Computed values

formula  space group  case  method  calculated energy gap [eV]
orthorhombic CaSeSnTe  Pmm2, No. 25  cell parameters taken from SrSnSeTe  HSEsol  0.7
Fe2Al3Ga  C2  +1% biaxial strain in the (001) plane  HSE06  0.7